Calculated properties

Compound, Space group, Case, Functional, Remark, DOS within ~0.4 eV of EF [states/eV per atom]
Cu₆Ta₇, "R3̄m, rhombohedral", "Hf_Ta defect (12-fold site), 1/28 substitution", r²SCAN+SOC, -, 0.730
Pt₂Ru₃La₈, "P1̄, triclinic", "Pt_La⁰ defect (site 2 of 4), 26-atom host supercell", HSE06 hybrid DFT, -, 0.490
Zr3Pd4P4, Immm, "neutral P interstitial, 33-atom cell", HISS, "doubtful: the cell, or its vacuum, may be too small for this result", 0.265
PtVNb₆, "I4/mmm, tetragonal", "Nb_Pt⁰ defect, 32-atom host supercell", r2SCAN meta-GGA, -, 0.976